Computed values

Hf2Nb2Ti3C7 (R-3m)
functional: r²SCAN+SOC
electronic DOS in a window of about ±0.4 eV centered on the Fermi energy: 0.200 states/eV per atom

Ba2Zn3TlSn4 (P-4m2)
functional: HSE06
remark: doubtful
electronic DOS in a window of about ±0.4 eV centered on the Fermi energy: 0.209 states/eV per atom

Ca3Cu8Ga3 (P-1), neutral Cu-on-Ca antisite (15-fold site), 28-atom cell
functional: HSE06
electronic DOS in a window of about ±0.4 eV centered on the Fermi energy: 0.303 states/eV per atom

Ca3Pd2Ag (P4/mmm)
functional: r²SCAN+SOC
electronic DOS in a window of about ±0.4 eV centered on the Fermi energy: 0.383 states/eV per atom

In2AlN2P (Pm), substitutional Se impurity at the P site (next to 4 In), 1 in 4
functional: LDA
electronic DOS in a window of about ±0.4 eV centered on the Fermi energy: 0.160 states/eV per atom

Ba2CuGa3Ge4 (P-4m2)
functional: PBEsol
electronic DOS in a window of about ±0.4 eV centered on the Fermi energy: 0.316 states/eV per atom

Y3AgIn5 (P31m), neutral In vacancy defect (12-fold site), 27-atom cell
functional: HSE06
electronic DOS in a window of about ±0.4 eV centered on the Fermi energy: 0.350 states/eV per atom

La2AgCu3Al4 (P-4m2), substitutional Au impurity at the Ag site, 1 in 4
functional: r2SCAN
electronic DOS in a window of about ±0.4 eV centered on the Fermi energy: 0.591 states/eV per atom

Ca2Au2AsSb (P3m1), neutral Ca vacancy (site 1 of 2), 24-atom cell
functional: r2SCAN
electronic DOS in a window of about ±0.4 eV centered on the Fermi energy: 0.256 states/eV per atom

VNi (Pnma)
functional: r²SCAN+rVV10
electronic DOS in a window of about ±0.4 eV centered on the Fermi energy: 0.954 states/eV per atom

Sc6SiAs2Se3 (C2/m), neutral As vacancy, 36-atom cell
functional: PBEsol
electronic DOS in a window of about ±0.4 eV centered on the Fermi energy: 0.374 states/eV per atom

Sc6IrAg5 (Immm), substitutional Pt impurity at the Ag site (site 1 of 3), 1 in 10
functional: r2SCAN
electronic DOS in a window of about ±0.4 eV centered on the Fermi energy: 0.693 states/eV per atom

B2 PdAl (Pm-3m), substitutional Ti impurity at the Al site, 1 in 16
functional: PBEsol
electronic DOS in a window of about ±0.4 eV centered on the Fermi energy: 0.422 states/eV per atom

InCr4NiSe8 (F-43m)
functional: PBEsol
remark: doubtful
electronic DOS in a window of about ±0.4 eV centered on the Fermi energy: 0.413 states/eV per atom
spin polarization ratio near the Fermi energy: 67.59 %
maximum spin magnetic moment on a single atom: 2.842 μB

ordered Ge1.5Si3.5C (P3m1)
functional: HSE06
electronic DOS in a window of about ±0.4 eV centered on the Fermi energy: 0.053 states/eV per atom

YCu2Ga2 (P4/nmm)
functional: PBEsol
electronic DOS in a window of about ±0.4 eV centered on the Fermi energy: 0.463 states/eV per atom

PtNi5Al6 (Pmmm), neutral interstitial O, 24-atom cell
functional: r²SCAN+rVV10
electronic DOS in a window of about ±0.4 eV centered on the Fermi energy: 0.355 states/eV per atom

CrFeRh14 (P4/mmm)
functional: r²SCAN+rVV10
remark: doubtful
electronic DOS in a window of about ±0.4 eV centered on the Fermi energy: 1.155 states/eV per atom
spin polarization ratio near the Fermi energy: 6.87 %
maximum spin magnetic moment on a single atom: 3.420 μB

Y3Pd2Zn (P-3m1)
functional: r²SCAN+SOC
electronic DOS in a window of about ±0.4 eV centered on the Fermi energy: 0.613 states/eV per atom

La7Bi2SbN2 (I4/mmm), neutral La vacancy (site 3 of 3), 24-atom cell
functional: LDA
electronic DOS in a window of about ±0.4 eV centered on the Fermi energy: 0.663 states/eV per atom

Ta2Ni3 (P4/nmm), Nb substituting for Ta (10-fold site), 1 in 16
functional: PBEsol
electronic DOS in a window of about ±0.4 eV centered on the Fermi energy: 0.532 states/eV per atom

MnCo2Sn (P4/mmm), neutral Co-on-Sn antisite, 32-atom cell
functional: r²SCAN+rVV10
electronic DOS in a window of about ±0.4 eV centered on the Fermi energy: 0.702 states/eV per atom
spin polarization ratio near the Fermi energy: -15.56 %
total spin magnetic moment of the cell: 45.83 μB
maximum spin magnetic moment on a single atom: 3.518 μB

ZrIrP (P31m)
functional: PBEsol
electronic DOS in a window of about ±0.4 eV centered on the Fermi energy: 0.556 states/eV per atom

Sc2IrCrO8 (Cmmm)
functional: LDA
electronic DOS in a window of about ±0.4 eV centered on the Fermi energy: 0.531 states/eV per atom
spin polarization ratio near the Fermi energy: 20.24 %
maximum spin magnetic moment on a single atom: 1.349 μB